Computed values

According to HSE06 + spin-orbit coupling, the Al0.0625Ga0.9375As0.5625Sb0.4375–In0.5Al0.1875Ga0.3125As heterointerface (substrate: In0.375Al0.625As(001)) has an Ec(In0.5Al0.1875Ga0.3125As) - Ec(Al0.0625Ga0.9375As0.5625Sb0.4375) of -0.301 eV, an Ev(Al0.0625Ga0.9375As0.5625Sb0.4375) - Ev(In0.5Al0.1875Ga0.3125As) of 0.434 eV, a calculated Eg(Al0.0625Ga0.9375As0.5625Sb0.4375) of 0.845 eV and a calculated Eg(In0.5Al0.1875Ga0.3125As) of 0.977 eV.
According to HSE06 + spin-orbit coupling, the In0.875Ga0.125As0.4375P0.5625–In0.9375Ga0.0625As0.125P0.875 heterointerface (substrate: InP(001)) has an Ec(In0.9375Ga0.0625As0.125P0.875) - Ec(In0.875Ga0.125As0.4375P0.5625) of 0.138 eV, an Ev(In0.875Ga0.125As0.4375P0.5625) - Ev(In0.9375Ga0.0625As0.125P0.875) of 0.169 eV, a calculated Eg(In0.875Ga0.125As0.4375P0.5625) of 0.939 eV and a calculated Eg(In0.9375Ga0.0625As0.125P0.875) of 1.25 eV.
At the HSE06 + spin-orbit coupling level, the GaSb0.5P0.5–AlP heterointerface (substrate: GaAs0.625P0.375(001)) shows an Ec(AlP) - Ec(GaP0.5Sb0.5) of -0.562 eV, an Ev(GaP0.5Sb0.5) - Ev(AlP) of 1.54 eV, a calculated Eg(GaP0.5Sb0.5) of 1.07 eV and a calculated Eg(AlP) of 2.04 eV.
At the HSE06 + spin-orbit coupling level, the In0.8125Ga0.1875As0.5625P0.4375–In0.5Al0.5As0.5P0.5 heterointerface (substrate: InP(001)) shows an Ec(In0.5Al0.5As0.5P0.5) - Ec(In0.8125Ga0.1875As0.5625P0.4375) of 0.641 eV, an Ev(In0.8125Ga0.1875As0.5625P0.4375) - Ev(In0.5Al0.5As0.5P0.5) of 0.255 eV, a calculated Eg(In0.8125Ga0.1875As0.5625P0.4375) of 0.880 eV and a calculated Eg(In0.5Al0.5As0.5P0.5) of 1.78 eV.
At the HSE06 + spin-orbit coupling level, the In0.5Al0.0625Ga0.4375As–AlSb0.4375As0.5625 heterointerface (substrate: InP(001)) shows an Ec(AlAs0.5625Sb0.4375) - Ec(In0.5Al0.0625Ga0.4375As) of 0.765 eV, an Ev(In0.5Al0.0625Ga0.4375As) - Ev(AlAs0.5625Sb0.4375) of 0.0452 eV, a calculated Eg(In0.5Al0.0625Ga0.4375As) of 0.742 eV and a calculated Eg(AlAs0.5625Sb0.4375) of 1.55 eV.
At the HSE06 + spin-orbit coupling level, the Al0.0625Ga0.9375As0.5625Sb0.4375–AlAs heterointerface (substrate: GaAs(001)) shows an Ec(AlAs) - Ec(Al0.0625Ga0.9375As0.5625Sb0.4375) of -0.125 eV, an Ev(Al0.0625Ga0.9375As0.5625Sb0.4375) - Ev(AlAs) of 1.17 eV, a calculated Eg(Al0.0625Ga0.9375As0.5625Sb0.4375) of 0.927 eV and a calculated Eg(AlAs) of 1.97 eV.
According to HSE06 + spin-orbit coupling, In0.625Al0.375P/Zn0.75Mg0.25Se0.875Te0.125 on In0.25Ga0.75As(110) (remark: this method failed a lab check: barrier for electrons) has an Ec(Zn0.75Mg0.25Se0.875Te0.125) - Ec(In0.625Al0.375P) of -0.176 eV.
At the HSE06 + spin-orbit coupling level, the Ga0.125In0.875As–In0.5Al0.25Ga0.25As heterointerface (substrate: In0.625Al0.375As(001)) shows an Ec(In0.5Al0.25Ga0.25As) - Ec(In0.875Ga0.125As) of 0.384 eV, an Ev(In0.875Ga0.125As) - Ev(In0.5Al0.25Ga0.25As) of 0.186 eV, a calculated Eg(In0.875Ga0.125As) of 0.362 eV and a calculated Eg(In0.5Al0.25Ga0.25As) of 0.932 eV.
At the HSE06 + spin-orbit coupling level, the Al0.3125In0.6875P–Cd0.5625Zn0.4375S heterointerface (substrate: Ge(110)) (remark: this method failed a lab check: barrier for electrons) shows an Ec(Zn0.4375Cd0.5625S) - Ec(In0.6875Al0.3125P) of -0.503 eV.
According to HSE06 + spin-orbit coupling, the GaAs–Ga0.6875Al0.3125As heterointerface (substrate: GaAs(001)) has an Ec(Al0.3125Ga0.6875As) - Ec(GaAs) of 0.233 eV, an Ev(GaAs) - Ev(Al0.3125Ga0.6875As) of 0.180 eV, a calculated Eg(GaAs) of 1.30 eV and a calculated Eg(Al0.3125Ga0.6875As) of 1.72 eV.
According to HSE06 + spin-orbit coupling, In0.5625Ga0.4375As/In0.25Al0.75As0.5625Sb0.4375 on In0.625Al0.375As(001) has an Ec(In0.25Al0.75As0.5625Sb0.4375) - Ec(In0.5625Ga0.4375As) of 1.04 eV, an Ev(In0.5625Ga0.4375As) - Ev(In0.25Al0.75As0.5625Sb0.4375) of -0.0494 eV, a calculated Eg(In0.5625Ga0.4375As) of 0.540 eV and a calculated Eg(In0.25Al0.75As0.5625Sb0.4375) of 1.53 eV.
According to HSE06 + spin-orbit coupling, the Ga0.75In0.25As–In0.4375Al0.5625As0.5625P0.4375 heterointerface (substrate: Ga0.75In0.25As(001)) has an Ec(In0.4375Al0.5625As0.5625P0.4375) - Ec(In0.25Ga0.75As) of 0.587 eV, an Ev(In0.25Ga0.75As) - Ev(In0.4375Al0.5625As0.5625P0.4375) of 0.512 eV, a calculated Eg(In0.25Ga0.75As) of 0.883 eV and a calculated Eg(In0.4375Al0.5625As0.5625P0.4375) of 1.98 eV.
According to HSE06 + spin-orbit coupling, the Ga0.1875In0.8125As–Al0.75In0.25As heterointerface (substrate: In0.375Al0.625As(001)) has an Ec(In0.25Al0.75As) - Ec(In0.8125Ga0.1875As) of 0.919 eV, an Ev(In0.8125Ga0.1875As) - Ev(In0.25Al0.75As) of 0.499 eV, a calculated Eg(In0.8125Ga0.1875As) of 0.433 eV and a calculated Eg(In0.25Al0.75As) of 1.85 eV.
According to HSE06 + spin-orbit coupling, Ge/Si0.75Ge0.25 on Ge(001) has an Ec(Si0.75Ge0.25) - Ec(Ge) of -0.575 eV, an Ev(Ge) - Ev(Si0.75Ge0.25) of 0.396 eV, a calculated Eg(Ge) of 0.716 eV and a calculated Eg(Si0.75Ge0.25) of 0.537 eV.
According to HSE06 + spin-orbit coupling, the AlP–Ga0.5Al0.5As heterointerface (substrate: GaAs(001)) has an Ec(Al0.5Ga0.5As) - Ec(AlP) of 0.708 eV, an Ev(AlP) - Ev(Al0.5Ga0.5As) of -0.638 eV, a calculated Eg(AlP) of 1.89 eV and a calculated Eg(Al0.5Ga0.5As) of 1.96 eV.
According to a dielectric-dependent hybrid + spin-orbit coupling, the AgTaO3–CaSnO3 heterointerface (substrate: GdScO3(001)) (remark: this method failed a lab check: barrier for electrons) has an Ec(CaSnO3) - Ec(AgTaO3) of 0.352 eV.
According to HSE06 + spin-orbit coupling, the GaSb0.9375As0.0625–In0.1875Al0.8125As0.9375Sb0.0625 heterointerface (substrate: AlAs0.375Sb0.625(001)) has an Ec(In0.1875Al0.8125As0.9375Sb0.0625) - Ec(GaAs0.0625Sb0.9375) of 0.00227 eV, an Ev(GaAs0.0625Sb0.9375) - Ev(In0.1875Al0.8125As0.9375Sb0.0625) of 0.878 eV, a calculated Eg(GaAs0.0625Sb0.9375) of 0.638 eV and a calculated Eg(In0.1875Al0.8125As0.9375Sb0.0625) of 1.52 eV.
At the HSE06 + spin-orbit coupling level, the In0.5Al0.0625Ga0.4375As–Al0.5625Ga0.4375As0.4375Sb0.5625 heterointerface (substrate: InP(001)) shows an Ec(Al0.5625Ga0.4375As0.4375Sb0.5625) - Ec(In0.5Al0.0625Ga0.4375As) of 0.972 eV, an Ev(In0.5Al0.0625Ga0.4375As) - Ev(Al0.5625Ga0.4375As0.4375Sb0.5625) of -0.265 eV, a calculated Eg(In0.5Al0.0625Ga0.4375As) of 0.742 eV and a calculated Eg(Al0.5625Ga0.4375As0.4375Sb0.5625) of 1.45 eV.
At the HSE06 + spin-orbit coupling level, the Ga0.4375In0.5625As–In0.625Al0.0625Ga0.3125As heterointerface (substrate: InP(001)) shows an Ec(In0.625Al0.0625Ga0.3125As) - Ec(In0.5625Ga0.4375As) of 0.00961 eV, an Ev(In0.5625Ga0.4375As) - Ev(In0.625Al0.0625Ga0.3125As) of 0.0190 eV, a calculated Eg(In0.5625Ga0.4375As) of 0.601 eV and a calculated Eg(In0.625Al0.0625Ga0.3125As) of 0.630 eV.
At the a dielectric-dependent hybrid + spin-orbit coupling level, the β-Ga1.5Al0.5O3–β-Ga0.5Al1.5O3 heterointerface (substrate: β-AlGaO3(001)) shows an Ec(β-Ga0.5Al1.5O3) - Ec(β-Ga1.5Al0.5O3) of 0.989 eV, a calculated Eg(β-Ga1.5Al0.5O3) of 5.66 eV and a calculated Eg(β-Ga0.5Al1.5O3) of 6.91 eV.
At the HSE06 + spin-orbit coupling level, the Ga0.9375In0.0625As–Ga0.75Al0.25As heterointerface (substrate: GaAs(001)) shows an Ec(Al0.25Ga0.75As) - Ec(In0.0625Ga0.9375As) of 0.258 eV, an Ev(In0.0625Ga0.9375As) - Ev(Al0.25Ga0.75As) of 0.174 eV, a calculated Eg(In0.0625Ga0.9375As) of 1.19 eV and a calculated Eg(Al0.25Ga0.75As) of 1.62 eV.
At the HSE06 + spin-orbit coupling level, MgS/MgS0.875Te0.125 on GaAs(110) shows an Ec(MgS0.875Te0.125) - Ec(MgS) of -0.0486 eV, a calculated Eg(MgS) of 4.53 eV and a calculated Eg(MgS0.875Te0.125) of 3.44 eV.
According to HSE06 + spin-orbit coupling, the ZnSe–Hg0.3125Zn0.6875S0.625Se0.375 heterointerface (substrate: GaAs(001)) has an Ec(Hg0.3125Zn0.6875S0.625Se0.375) - Ec(ZnSe) of -0.681 eV, an Ev(ZnSe) - Ev(Hg0.3125Zn0.6875S0.625Se0.375) of 0.0895 eV, a calculated Eg(ZnSe) of 2.32 eV and a calculated Eg(Hg0.3125Zn0.6875S0.625Se0.375) of 1.73 eV.
According to a dielectric-dependent hybrid + spin-orbit coupling, the PbGe0.75Ti0.25O3–CaSnO3 heterointerface (substrate: NdGaO3(001)) (remark: this method failed a lab check: barrier for electrons) has an Ec(CaSnO3) - Ec(PbTi0.25Ge0.75O3) of 0.956 eV.